Simulation summary

| compound | case | method | remark | result |
|---|---|---|---|---|
| Ru(C2H5)* + O* → Ru(C2H4)* + OH* on Ru(10-15) | - | RPBE//rev-vdW-DF2 | this method puts whole depositions too far uphill | reaction energy with each species adsorbed separately -0.03 eV |
| SiI(CH3)3(a) → SiI(CH3)2(a) + CH3(a) on the molybdenum (110) surface | - | rev-vdW-DF2 | not checked against measurements | reaction energy with each species adsorbed separately 0.68 eV |
| amorphous SiO2 surface with an OH density of 4.1 nm⁻² | reaction OH* + PhPO3H2 → C6H6O3P* + H2O (PhPO3H2 = phenylphosphonic acid), A = 1.45 nm² per cell | rev-vdW-DF2//r2SCAN+rVV10 | not checked against measurements; one patch of a glass that a learned potential made; the slab has a lower form | final-state energy with products adsorbed, relative to reactants at infinite separation -1.17 eV; reaction energy including product desorption, relative to the separated reactants -0.54 eV; ΔE, separated reactants → separated products, annealed surface -0.80 eV; E_des of the gaseous product 0.63 eV |